Computed values

Within r²SCAN, the Mg-doped (10-13)[1-210] symmetric tilt GB in hcp Ru (solute on the Ru site 3.6 Å away from the interface plane, boundary area of 0.67 nm² per solute atom) (remark: this method missed its lab check) is found to have an energy change on moving the solute from a substitutional site in bulk Ru to the segregation site of -0.08 eV.
Cl at the coincidence interface of Ru(0001) with Ta-terminated WC-type TaN(0001) (substituting on the most open Ru site, one solute atom per 1.01 nm², matched at 16:13 surface cells, rotated by 13.9°, TaN strained by 2.2% and 2.2%) was studied in r²SCAN (remark: not checked against measurements; an idealized interface, with no sites tried inside the TaN), where its energy change on moving the solute from a substitutional site in bulk Ru to the segregation site equals -0.87 eV.